Calculated properties

crystal; symmetry; case; functional; remark; result; measured
Cu2Ni3Ge2; R-3m, rhombohedral; neutral H interstitial (H_i), 28-atom simulation cell, with respect to the elemental phases; r2SCAN+rVV10; -; defect formation enthalpy ΔHf 0.42 eV; -
Au4In10Bi; P-1; neutral Au vacancy (site 1 of 2), 30-atom cell, from the pure elements; PET-OMat-S (machine-learned potential); -; defect formation enthalpy ΔHf 1.04 eV; -
Sc2Cu2Zn3(1 0 0); C2/m, monoclinic; 8.3 Å thick; HSE12s; -; WF 3.33 eV; -
KLiO(0 1 0); Cmce, orthorhombic; 9.5 Å thick; r²SCAN; -; electron affinity (EA) 1.85 eV; -
Zr3RuRh2; P-3m1; -; HSE06; -; mean density of states in a window of roughly ±0.2 eV centred on EF 0.696 states/eV per atom; -
stannite Cu2ZnGeS4; -; -; HISS; -; "calculated largest eigenvalue gap in the neighborhood of the Fermi level 2.166 eV; calculated energy gap between occupied and unoccupied states 2.166 eV"; band gap = 2.25 eV (stannite, 300 K, direct)
elpasolite-type K2LiFeF6; -; neutral K vacancy defect (VK), 30-atom simulation cell, with respect to the elemental phases; HSE06; doubtful: it includes the strain energy of another functional's geometry; defect formation enthalpy ΔHf 6.80 eV; -
Sr2CuO2Br; R-3m; (11-20) surface, 4.0 Å film; r2SCAN+SOC; doubtful: it includes the strain energy of another functional's geometry; specific surface energy 0.63 J/m^2; -